Computed values

* gamma-Ca2SiO4 (Pnma), -1.2% biaxial strain in the (010) plane: DFT (PBEsol) calculated smallest direct gap 4.388 eV
* zinc-blende CdTe (F-43m), +0.8% uniaxial strain along [001]: r2SCAN meta-GGA calculated smallest direct gap 1.148 eV; vs experiment: unstrained CdTe (F-43m): band gap = 1.47 eV (direct)
* thortveitite-type Cd2As2O7 (C2/m), -0.75% biaxial strain in the (001) plane: DFT (PBE) calculated smallest direct gap 1.883 eV
* SiBr4 (P21/c), +1.5% biaxial strain in the (100) plane: HSE06@PBE calculated smallest direct gap 5.435 eV